Calculated properties

Compound; Symmetry; System; experimental value; Functional; Result
YSiGe; P6_3/mmc; -; -; r2SCAN; "crystallographic density D_x 5.148 g/cm^3; mean distance to the closest neighbouring atom 2.676 angstrom"
In2Se; C2/m; -; In2Se (phase not stated): density = 6.17 g/cm³; PBEsol; "crystallographic density D_x 6.454 g/cm^3; mean distance to the closest neighbouring atom 2.832 angstrom; length of lattice vector a 12.81 angstrom; b lattice parameter 4.139 angstrom; c-axis lattice parameter 6.337 angstrom; conventional unit-cell parameter β 109.0 °"
Sc2Co3Sn2; R3m; -; -; PBEsol; "crystallographic density D_x 7.489 g/cm^3; mean distance to the closest neighbouring atom 2.607 angstrom; length of lattice vector a 4.305 angstrom; c-axis lattice parameter 20.89 angstrom; mean first-shell distance at the Sc site 2.767 angstrom"
CeLi2In; P4/mmm; P4/mmm order with 33% unlike pairs; -; PBEsol; "crystallographic density D_x 5.485 g/cm^3; mean distance to the closest neighbouring atom 2.899 angstrom"
Be2HgZn2Se5; R3m; -; -; r2SCAN; "crystallographic density D_x 5.688 g/cm^3; mean distance to the closest neighbouring atom 2.353 angstrom; length of lattice vector a 3.920 angstrom; c-axis lattice parameter 48.99 angstrom; average nearest-neighbor distance at the 4-coordinate Be site 2.324 angstrom"
Ca3NiVO6; R-3c; -; -; r2SCAN; "crystallographic density D_x 4.216 g/cm^3; mean distance to the closest neighbouring atom 2.060 angstrom; length of lattice vector a 9.192 angstrom; c-axis lattice parameter 10.52 angstrom; average nearest-neighbor distance at the 6-coordinate V site 1.931 angstrom"
Sn5SiC4; Cm; -; -; PBEsol; "crystallographic density D_x 6.578 g/cm^3; mean distance to the closest neighbouring atom 2.038 angstrom; length of lattice vector a 10.37 angstrom; b lattice parameter 3.491 angstrom; c-axis lattice parameter 9.852 angstrom; conventional unit-cell parameter β 108.5 °"
La2Rh4CuBi3; P-4m2; -; -; r2SCAN; "crystallographic density D_x 10.43 g/cm^3; mean distance to the closest neighbouring atom 2.786 angstrom; length of lattice vector a 4.440 angstrom; c-axis lattice parameter 11.15 angstrom; average nearest-neighbor distance at the 4-coordinate Cu site 2.639 angstrom"